Within DFT (r2SCAN), the (100) surface of BaAg2GeS4 (space group I222) (10.0 Å film) (remark: doubtful: a label or description may not fit the structure that was computed) is found to have an electron affinity (EA) of 3.8 eV.

A (100) slab of BaAg$_{2}$Sn$_{2}$ (space group I4/mmm, no. 139) (4.8 Å film) was studied in hybrid DFT (HSE06), where its calculated band gap equals 0.0 eV.

A (11-20) slab of Ag$_{4}$CuIn (space group P3m1, no. 156) (5.9 Å film) was studied in hybrid DFT (HSE06) (remark: doubtful: it includes the strain energy of another functional's geometry), where its surface energy per unit area equals 0.8 J/m^2.

Within vdW-DF3-opt2, a (11-20) slab of Cs$_{4}$HgP$_{2}$ (space group R-3m, no. 166) (9.2 Å film) is found to have an ionization potential of 2.6 eV.

Within HISS+SOC, a (100) slab of Nb$_{3}$Ni$_{5}$Sb$_{5}$ (space group C2, no. 5) (9.2 Å film) is found to have a calculated band gap of 0.0 eV.

Within r2SCAN+rVV10, a (100) slab of Rh$_{4}$CoNi$_{5}$ (space group C2/m, no. 12) (6.4 Å film) is found to have a net spin moment of 1.1 μB per atom.

Within WC, a neutral Pt vacancy in SrPt2ZnIn (space group I-4m2) (25-atom cell) is found to have an electronic DOS in a window of about ±0.4 eV centered on the Fermi energy of 0.441 states/eV per atom.

Within hybrid DFT (HSE06), the (010) surface of Ba2Se3 (space group Cmc21) (8.8 Å film) is found to have a calculated band gap of 2.4 eV.